Hg4SeS3 in Cmmm; HSE06; calculated E_gap 0.0 eV
InCr4Te8 in F-43m, up-up-down-down magnetic structure; MS-PBEl; calculated E_gap 0.0 eV